DFT results

gaseous Co(cyclo[C(CH2CH2)CHCHCHCH])(EtCp) was studied in ωB97M-V//ωB97X-D3(BJ) (remark: a species has a lower, rearranged form), where its energy of the singlet relative to the triplet equals 8.6 kJ/mol.
gaseous RhOCl(PF3)2 was studied in PW6B95-D3(BJ)//ωB97X-D3(BJ) (remark: the singlet is spin-contaminated, so the true gap may be twice this; a species has a lower, rearranged form), where its energy of the singlet relative to the triplet equals 29.1 kJ/mol.
Within PBE0-D3(BJ)//ωB97X-D3(BJ), gaseous Re(SiHCl2)Cl4 (remark: the singlet is spin-contaminated, so the true gap may be twice this; strong spin-orbit coupling is left out) is found to have an energy of the singlet relative to the triplet of 29.8 kJ/mol.
gaseous Ni(CH3C(O)O)Cl was studied in PW6B95-D3(BJ)//ωB97X-D3(BJ) (remark: the singlet is spin-contaminated, so the true gap may be twice this), where its energy of the singlet relative to the triplet equals 34.7 kJ/mol.
Within ωB97M-V//ωB97X-D3(BJ), gaseous Ru(OH)F5 (remark: the singlet is spin-contaminated, so the true gap may be twice this; spin-contaminated) is found to have an energy of the singlet relative to the triplet of 37.0 kJ/mol.
Within PBE0-D3(BJ)//ωB97X-D3(BJ), gaseous Ni(NH2)2 (remark: the singlet is spin-contaminated, so the true gap may be twice this) is found to have an energy of the singlet relative to the triplet of 29.8 kJ/mol.
gaseous NiH(Me-amd) (Me-amd: N,N'-dimethylacetamidinate) was studied in ωB97M-V//ωB97X-D3(BJ) (remark: the singlet is spin-contaminated, so the true gap may be twice this), where its energy of the singlet relative to the triplet equals 22.7 kJ/mol.
gaseous Ni(CH3CH(CH3)O)(acac) (acac: acetylacetonate) was studied in PBE0-D3(BJ)//ωB97X-D3(BJ) (remark: the singlet is spin-contaminated, so the true gap may be twice this), where its energy of the singlet relative to the triplet equals 32.5 kJ/mol.